{"formula": "an isolated pair of neutral H and Ag atoms", "case": "lowest electronic state found, relative to the separate atoms", "xc": "scalar-relativistic PBE0", "remark": "not checked against measurements", "interaction energy (0.25 Å apart) [eV]": 616.0, "interaction energy (0.3 Å apart) [eV]": 420.4, "interaction energy (0.35 Å apart) [eV]": 292.8, "interaction energy (0.4 Å apart) [eV]": 206.2, "interaction energy (0.45 Å apart) [eV]": 146.9, "interaction energy (0.5 Å apart) [eV]": 105.7}
{"formula": "gas-phase reaction Sn(OiPr)4 + NH3 → Sn(NH2)(OiPr)3 + iPrOH", "xc": "transition-state theory on ωB97M-V//PBE0-D3(BJ)", "remark": "not checked against measurements; the saddle lies below the separated products; the barrier from the reactants' complex may be much higher", "log10 of the rate per molecule in s⁻¹ under 100 Pa of the co-reactant (200 °C)": 0.6, "log10 of the rate per molecule in s⁻¹ under 100 Pa of the co-reactant (300 °C)": 0.9, "log10 of the rate per molecule in s⁻¹ under 100 Pa of the co-reactant (400 °C)": 1.2}
{"formula": "interstitial Na in amorphous TiO₂", "case": "charge q = +1, average of all cells", "xc": "r2SCAN meta-GGA", "remark": "not checked against measurements; a learned potential made the glass", "barrier to migrate 10 Å from its lowest site [eV]": 2.51}
{"formula": "RuF₂* + H* → RuF* + HF* on Al-terminated RuAl(100)", "xc": "harmonic transition-state theory on r2SCAN+rVV10//rev-vdW-DF2", "remark": "the same calculation in rev-vdW-DF2 missed its lab check on barriers; only an estimate, as no saddle converged", "log10 of the forward rate constant in s⁻¹ (200 °C, per site at unit coverages)": -5.3, "log10 of the forward rate constant in s⁻¹ (300 °C, per site at unit coverages)": -1.9, "log10 of the forward rate constant in s⁻¹ (400 °C, per site at unit coverages)": 0.5, "log10 of the backward rate constant in s⁻¹ (300 °C, per site at unit coverages)": 12.2}
{"formula": "gaseous Pt(CH2)(CH3)(cod)", "case": "cod: 1,5-cyclooctadiene", "xc": "ωB97M-V//ωB97X-D3(BJ)", "ground-state spin multiplicity": 2}
{"formula": "gas-phase reaction Zr(NMe2)3(OtBu) → Zr(NMe2)3 + OtBu", "xc": "a collision-limit estimate on r2SCAN-D4//PBE0-D3(BJ)", "remark": "not checked against measurements", "log10 of an upper bound on the high-pressure rate constant in s⁻¹ (200 °C)": -32.3, "log10 of an upper bound on the high-pressure rate constant in s⁻¹ (300 °C)": -23.2, "log10 of an upper bound on the high-pressure rate constant in s⁻¹ (400 °C)": -16.8}
{"formula": "amorphous oxide with a metal composition of In:Ga:Zn = 1:3:6", "case": "O atom (neighbours Ga at 1.88 Å (which has 4 O), Zn at 1.98 Å (4 O), Zn at 2.10 Å (4 O), In at 2.25 Å (5 O)), no defects, quench #2, broadening = 1 eV, energy calibrated to expt. ZnO peak", "xc": "LAK with a full core hole on r2SCAN geometries", "remark": "not checked against measurements; a learned potential made the glass", "peak cross-section of the O K-edge absorption (1st of 3 peaks) [Mb]": 1.08, "peak cross-section of the O K-edge absorption (2nd of 3 peaks) [Mb]": 1.13, "peak cross-section of the O K-edge absorption (3rd of 3 peaks) [Mb]": 0.44}
{"formula": "Mn adatom on single-layer 1T-HfS₂", "xc": "transition-state theory on PBEsol with r2SCAN+rVV10's prefactor", "remark": "the same calculation in r2SCAN+rVV10 missed its lab check on barriers", "rate per path of hopping in the easiest direction (25 °C) [s⁻¹]": 0.013, "rate per path of hopping in the easiest direction (100 °C) [s⁻¹]": 11, "rate per path of hopping in the easiest direction (250 °C) [s⁻¹]": 23000, "rate per path of hopping in the easiest direction (400 °C) [s⁻¹]": 1.6e+06}